Compound & Space group & Theory & Formation energy [eV/atom] \\
\hline
AuICl₂ & #20 & rev-vdW-DF2 & -0.3 \\
KUO₂(BO₃) & #1 & r2SCAN+rVV10 & -2.9 \\
HgInAlS4 & I-4 & r²SCAN & -0.8 \\
K2SrZn2O4 & C2/m & r²SCAN & -1.9 \\
AgLa₂O₄ & #139 & r²SCAN & -2.7 \\
Lu₅Re₂C₇ & #65 & r²SCAN & -0.5 \\
Tm₃ScTe₆ & #43 & r²SCAN & -1.6 \\
LiYCSe & #12 & r2SCAN+rVV10 & -1.2 \\
NaGaTe2 & Fdd2 & r2SCAN+rVV10 & -0.7 \\
TbFe₂B₂ & #139 & r²SCAN & -0.3 \\
LiSn₂ & #123 & PBEsol & -0.2 \\
TlScS₂ & #166 & r²SCAN & -1.6 \\
RbPCl6 & R-3m & r2SCAN+rVV10 & -1.2 \\
ZnZrN₂ & #166 & r2SCAN+D4 & -1.1 \\
PdPbPo & P213 & r2SCAN+rVV10 & -0.3 \\
Hf₂NbP₂N & #160 & r²SCAN & -1.4 \\
K₂BaSnTe₄ & #121 & r²SCAN & -1.2 \\
LiZnI₅ & #1 & r²SCAN & -0.7 \\
YSbTe & #129 & LDA & -1.2 \\
SrCu₂P₂ & #139 & r²SCAN & -0.6 \\
CsGeI3 & R3m & vdW-DF-cx & -0.9 \\
Ag₂CdGeS₄ & #33 & r2SCAN+rVV10 & -0.4 \\
NbPSe & Immm & r²SCAN & -0.8 \\
LiAlGe & F-43m & r²SCAN & -0.4 \\